DFT results

HSE06 predicts that Rh5Pt (P4/mmm) (remark: doubtful: it includes the strain energy of another functional's geometry) has an enthalpy of formation of -0.01 eV per atom. MACE-MPA-0 (machine-learned potential) predicts that In2ZnSiO4 (C2/m) has an enthalpy of formation of -1.63 eV per atom. PET-OMat-S (machine-learned potential) gives Cr5PtPdNi3 (Amm2) an enthalpy of formation of 0.03 eV per atom. PET-OMat-S (machine-learned potential) gives Mn5MoSi2 (P-4m2) an enthalpy of formation of -0.28 eV per atom. r²SCAN gives ScAl2Ga2N5 (I-4m2) an enthalpy of formation of -1.26 eV per atom. rVV10 gives PbGeBr4 (C2) an enthalpy of formation of -1.02 eV per atom. PBEsol gives Sr4Ga6O12S (I-43m) an enthalpy of formation of -2.27 eV per atom. BLYP predicts that Cu2ZnHfS4 (Pmn2_1) (remark: doubtful: it includes the strain energy of another functional's geometry) has an enthalpy of formation of -0.95 eV per atom. MS1 predicts that LiNi4Sb2 (R-3m) (remark: doubtful: it includes the strain energy of another functional's geometry) has an enthalpy of formation of -0.20 eV per atom. PBEsol gives Ga6S2OSe6 (Imm2) an enthalpy of formation of -0.70 eV per atom. HSE06 gives Pt2Pd3 (I4/mmm) an enthalpy of formation of -0.02 eV per atom. LDA gives CoPdGe2Si2 (R-3m) (remark: doubtful: it includes the strain energy of another functional's geometry) an enthalpy of formation of -0.31 eV per atom. PBEsol gives KBiHf2O6 (Amm2) an enthalpy of formation of -2.79 eV per atom. PBEsol predicts that WRu4NiAl2 (R-3m) has an enthalpy of formation of -0.31 eV per atom. r2SCAN+D3(BJ)-ATM gives Ca6Al2O (Fm-3m) an enthalpy of formation of -0.82 eV per atom. PBEsol predicts that TaNbNiAl (F-43m) has an enthalpy of formation of 0.05 eV per atom.